Simulation summary

* Hf2Te (100) (C2/m), 15.1 Å thin film: r2SCAN surface energy γ 0.87 J/m²
* InCdSbS (11-20) (R3m), 8.8 Å thin film: LDA (remark: doubtful: it includes the strain energy of another functional's geometry) surface energy γ 0.37 J/m²
* Sn2InZr (110) (P4/mmm), 10.9 Å thin film: MACE-MPA-0 (machine-learned potential) surface energy γ 0.62 J/m²
* GaP (P42/mnm), (100) surface, 13.3 Å film: revTPSS (remark: doubtful: it includes the strain energy of another functional's geometry) surface energy γ 0.48 J/m² [experiment: GaP (F-43m): surface energy = 2.6 J/m² (single crystal, (100) face, indentation bend fracture)]
* Sr3BiS4 (I4/mmm), (100) surface, 15.0 Å film: r2SCAN surface energy γ 0.35 J/m²
* TiZrN (100) (Pmmn), 9.5 Å thin film: rMS-RPBEl (remark: doubtful: it includes the strain energy of another functional's geometry) surface energy γ 2.33 J/m²
* SnSrRb2Te4 (001) (I-42m), 15.9 Å thin film: PBEsol surface energy γ 0.45 J/m²
* InRuLa (10-10) (P-62m), 19.3 Å thin film: HSE06 (remark: doubtful: it includes the strain energy of another functional's geometry) surface energy γ 0.90 J/m²
* Ni4PdFe (110) (C2/m), 9.6 Å thin film: r2SCAN surface energy γ 2.37 J/m²
* Rb3O4F (I4/mmm), (100) surface, 8.1 Å film: SevenNet-0 (machine-learned potential) surface energy γ 0.24 J/m²
* Rb2TiCl4Br2 (I4/mmm), (100) surface, 10.7 Å film: PBEsol surface energy γ 0.09 J/m²
* NiCaPN (100) (P4/nmm), 10.9 Å thin film: r²SCAN+rVV10 surface energy γ 1.62 J/m²
* Hf2Se3 (100) (P21/m), 12.7 Å thin film: HSE06 (remark: doubtful: it includes the strain energy of another functional's geometry) surface energy γ 0.63 J/m²
* Zn2Cd3S5 (100) (C2), 13.4 Å thin film: PBEsol surface energy γ 0.87 J/m²
* Sn8AgAu6 (10-11) (R-3), 13.1 Å thin film: r²SCAN+SOC (remark: doubtful: it includes the strain energy of another functional's geometry) surface energy γ 0.43 J/m²
* Gd2SCl4 (001) (C2/c), 10.3 Å thin film: r2SCAN surface energy γ 0.62 J/m²